Computed values

crystal; system; theory; remark; result
fluorinated wurtzite ZnO(10-10), with 11.9 F per nm²; "surface Zn atom (bonded to 2 O and 2 F, and to Cl of the adsorbate; 2.7 Å below the adsorbate-free surface's top heavy atom) beside reacted MoO2Cl2 (split into ClMoO2 (on F, O and Zn) and Cl (on Zn)), coverage 0.75 per nm²"; r2SCAN+rVV10; "the surface is metastable, as it has a lower form; other products may be lower"; "minimum Zn–O bond length 1.98 Å; longest Zn–O bond 1.99 Å; minimum Zn–F bond length 2.01 Å; longest Zn–F bond 2.02 Å; length of the Zn-Cl bond to the adsorbed species 2.40 Å"
bare a-InGaZnO4; "surface Zn atom (bonded to 3 O, and to O of the adsorbate; 1.6 Å below the adsorbate-free surface's top heavy atom) beside reacted HCOOH (split into CHO2 (on In and Zn) and H (on O)), coverage 0.86 per nm²"; r2SCAN+rVV10; "one small patch, and a learned potential made the glass; other products may be lower"; "minimum Zn–O bond length 1.93 Å; longest Zn–O bond 2.04 Å; length of the Zn-O bond to the adsorbed species 2.01 Å"